Calculated properties

Formula; Symmetry; System; Functional; Remark; Result
SiHCl(ads) → SiCl(ads) + H(ads) on C54-TiSi2(131) (Si/Ti termination, a < b < c); -; -; optB88-vdW//rev-vdW-DF2; not checked against measurements; reaction energy at infinite separation of the adsorbed species 0.33 eV
hydroxylated monoclinic ZrO2(-111), with 4.5 bridging OH per nm²; -; "C atom (bonded to 3 H and N; C-N 1.45 Å) of intact adsorbed Zr(NEtMe)4, coverage 0.75 per nm²"; r2SCAN ΔSCF on r2SCAN+rVV10 geometries; "its lab check passed, but had no case like this; a bond of the surface opens"; C 1s core-level binding energy (CLBE, from the surface's pre-adsorption vacuum level, aligned to one measured peak) 290.43 eV
cubic Dy2O3; -; Ba_Dy center, 8a site, CN = 6 (O), d_avg = 2.28 Å; HSE; -; "d_min(Ba–O), q = +1 2.54 Å; Δr(Ba) from the lattice site, q = +1 0.16 Å; d_min(Ba–O), q = -1 2.53 Å; Δr(Ba) from the lattice site, q = -1 0.01 Å"
ZrSi2; Cmcm; Ru_Si center, most stable of the symmetry-inequivalent sites; RPBE on r2SCAN geometries; not checked against measurements; heat of solution of ruthenium (references: bulk Ru and bulk Si) 0.64 eV
reconstructed F-terminated amorphous SiO2; -; one impact of a neutral 35 eV Ar atom, normal incidence, aimed 0.1 Å from the highest Si atom, on a line passing 0.89 Å from an F 0.8 Å above the top and 0.10 Å from an Si 0.4 Å below the top, slab at 0 K, depths below the host's highest atom, negative above it; r2SCAN molecular dynamics; "one trajectory, not a mean; a learned potential made the glass"; "increase in potential energy at t = 1 fs -0.01 eV; increase in potential energy at t = 6 fs 0.11 eV; increase in potential energy at t = 11 fs 1.57 eV; increase in potential energy at t = 16.4 fs 7.98 eV; increase in potential energy at t = 17.5 fs 9.09 eV; increase in potential energy at t = 23.9 fs 7.00 eV"
AlN(10-10) with all Al on-top sites singly occupied by OH and all N on-top sites by H; -; band of the N-H stretch of weakly hydrogen-bonded NH bonded to three Al (one mode per cell) at the reacting site before the step O-H* + HfCl4 → O-HfCl3* + HCl, cell area 0.9 nm²; r2SCAN+rVV10; -; "mean internuclear distance r of the bonds taking part in the stretch 1.028 Å; Cartesian spring constant between the bonded atoms along the internuclear axis 36.9 eV/Å²; d_HB(H···O) 2.23 Å"
MoP; P-6m2; Cd_i center; RPBE on r2SCAN geometries; "not checked against measurements; it pushes an atom of P off its site"; dissolution energy of Cd, referenced to bulk Cd 7.74 eV
amorphous Ga-Zn oxide (Ga:Zn = 1:2); -; "Ga atom (bonded to 4 O; 2.10 Å from the defect) at an O vacancy (charge +2; the missing O was bonded to 1 Ga and 3 Zn; nearest metals Ga at 2.1 Å, Zn at 2.3 Å, Zn at 2.4 Å, Zn at 2.5 Å and Zn at 3.2 Å)"; r²SCAN; "such values missed their lab check; a learned potential made the glass"; "⁷¹Ga quadrupole coupling constant (C_Q) 29.4 MHz; electric-field-gradient (EFG) asymmetry η 0.84"